First-principles data

4-layer stack of InSe in AbbA CaaC AbbA BccB stacking, stacking notation starts at the bottom, capitals mark anions
functional: r2SCAN+rVV10
remark: not checked against measurements
layer 1 contribution to the CBM (layers counted from the bottom): 20 %
layer 2 contribution to the CBM (layers counted from the bottom): 29 %
layer 3 contribution to the CBM (layers counted from the bottom): 30 %
layer 4 contribution to the CBM (layers counted from the bottom): 21 %

vertical stack of 4 MoS2 monolayers arranged as AbA CaC AbA BaB, stacking notation starts at the bottom, capitals mark anions
functional: HSE06 on r2SCAN+rVV10 geometries
remark: not checked against measurements
layer 1 contribution to the CBM (layers counted from the bottom): 0.00 %
layer 2 contribution to the CBM (layers counted from the bottom): 100 %
layer 3 contribution to the CBM (layers counted from the bottom): 0.00 %
layer 4 contribution to the CBM (layers counted from the bottom): 0.00 %